Computed values

| Formula | Case | Theory | Remark | Result |
|---|---|---|---|---|
| amorphous HfO2 surface with an OH density of 6.7 nm⁻² | HfCl4 adsorbed on a full inhibitor layer of dichlorodimethylsilane (bound by SiMe2Cl2 + H* → SiC2H6Cl* + HCl; 3.3 per nm²), supercell area 1.19 nm², p_gas = 10 Pa | transition-state theory on optB88-vdW//r²SCAN+rVV10 | not checked against measurements; one patch of a glass that a learned potential made; with estimated vibrations | log10 of the equilibrium fractional coverage by the intact molecule, ignoring reactions (250 °C) -6.3 |
| clean TiN (100) facet | MoOCl4 adsorbed on a full inhibitor layer of 3-hexyne (bound by hexyne → C6H9* + ½ H2; 2.8 per nm²), supercell area 1.78 nm², p_gas = 10 Pa | transition-state theory on r²SCAN+rVV10 | not checked against measurements; the adsorbed precursor has a lower state, perhaps behind a barrier; the adsorbed precursor is ionized, so this holds only at about one per cell; with estimated vibrations | log10 of the equilibrium fractional coverage by the intact molecule, ignoring reactions (400 °C) 0.0 |
| clean W(110) | pentakis(dimethylamido)tantalum adsorbed on a full inhibitor layer of aniline (bound by aniline → C6H6N* + ½ H2; 2.7 per nm²), supercell area 1.48 nm², p_gas = 10 Pa | transition-state theory on r²SCAN+rVV10 | not checked against measurements; with estimated vibrations | log10 of the equilibrium fractional coverage by the intact molecule, ignoring reactions (250 °C) -6.8 |
| amorphous Si3N4 with 4.3 NH2 and 4.3 NH per nm², carrying the product of N-H* + Ru(cymene)(chd) → N-Ru(cymene)(chd·H)* | H2 adsorbed, 1.16 nm² cell, gas at 10 Pa | transition-state theory on optB88-vdW//r²SCAN+rVV10 | not checked against measurements; one patch of a glass that a learned potential made; the reference surface relaxed to a lower form; the slab has a lower form | log10 of the equilibrium fractional coverage by the intact molecule, ignoring reactions (250 °C) -8.2 |
| amorphous WO3 with 4.1 OH/nm² (model of the native oxide on W) | HfCl4 adsorbed on a full inhibitor layer of trimethoxy(propyl)silane (bound by Si(nPr)(OMe)3 + H* → SiC5H13O2* + CH4O; 2.0 per nm²), supercell area 1.46 nm², p_gas = 10 Pa | transition-state theory on ωB97M-V//r²SCAN+rVV10 | not checked against measurements; one patch of a glass that a learned potential made; with estimated vibrations | log10 of the equilibrium fractional coverage by the intact molecule, ignoring reactions (250 °C) -3.8 |
| Ru(0001) with O adatoms occupying 25% of the hcp hollow sites in a (2×2) array | MoCl5 adsorbed on a full inhibitor layer of (dimethylamino)trimethylsilane (bound by SiMe3(NMe2) → SiC3H9* + C2H6N*; 1.1 per nm²), less one molecule per cell,, supercell area 1.76 nm², p_gas = 10 Pa | transition-state theory on optB88-vdW//r²SCAN+rVV10 | not checked against measurements; with estimated vibrations | log10 of the equilibrium fractional coverage by the intact molecule, ignoring reactions (400 °C) 0.0 |
| amorphous SiO2 surface with an OH density of 4.1 nm⁻² | dicarbonyl(cyclopentadienyl)(ethyl)ruthenium adsorbed on a full inhibitor layer of acetic acid (bound by AcOH + OH* → C2H3O2* + H2O; 3.4 per nm²), supercell area 1.45 nm², p_gas = 10 Pa | transition-state theory on optB88-vdW//r²SCAN+rVV10 | not checked against measurements; one patch of a glass that a learned potential made; the slab has a lower form; with estimated vibrations | log10 of the equilibrium fractional coverage by the intact molecule, ignoring reactions (250 °C) -5.7 |
| clean Cu(110) | tricarbonyl(trimethylenemethane)ruthenium adsorbed on a full inhibitor layer of aniline (bound by aniline → C6H6N* + ½ H2; 3.7 per nm²), supercell area 1.08 nm², p_gas = 10 Pa | transition-state theory on r²SCAN+rVV10 | not checked against measurements; with estimated vibrations | log10 of the equilibrium fractional coverage by the intact molecule, ignoring reactions (250 °C) -8.2 |
| disordered RuO2/Ru(0001) with 3.8 OH nm⁻², a stand-in for ruthenium's native oxide | MoCl5 adsorbed on a full inhibitor layer of aniline (bound by aniline + OH* → C6H6N* + H2O; 3.8 per nm²), less one molecule per cell,, supercell area 1.57 nm², p_gas = 10 Pa | transition-state theory on optB88-vdW//r²SCAN+rVV10 | not checked against measurements; its electronic state is in doubt; one patch of a glass that a learned potential made; with estimated vibrations | log10 of the equilibrium fractional coverage by the intact molecule, ignoring reactions (400 °C) -4.1 |
| uncovered cubic TaN(100) in a distorted form | tricarbonyl(cycloheptatriene)molybdenum adsorbed, supercell area 1.54 nm², p_gas = 10 Pa | transition-state theory on r²SCAN+rVV10 | not checked against measurements; a structure isn't fully relaxed; its electronic state is in doubt; the adsorbed molecule has a nearly broken bond; the ideal slab's distortion is peculiar to this cell | log10 of the equilibrium fractional coverage by the intact molecule, ignoring reactions (250 °C) 0.0 |
| clean Mo(110) | MoF6 adsorbed on a full inhibitor layer of 3-hexyne (bound by hexyne → C6H9* + ½ H2; 3.3 per nm²), supercell area 1.54 nm², p_gas = 10 Pa | transition-state theory on rev-vdW-DF2//r²SCAN+rVV10 | not checked against measurements; it binds more strongly between the inhibitors; the adsorbed precursor is ionized, so this holds only at about one per cell; with estimated vibrations | log10 of the equilibrium fractional coverage by the intact molecule, ignoring reactions (400 °C) -3.2 |
| bare Co(0001) | Co(CO)3(NO) adsorbed, 0.84 nm² cell, gas at 10 Pa | transition-state theory on rev-vdW-DF2//r²SCAN+rVV10 | this method missed its lab check on desorption | log10 of the equilibrium fractional coverage by the intact molecule, ignoring reactions (250 °C) 0.0 |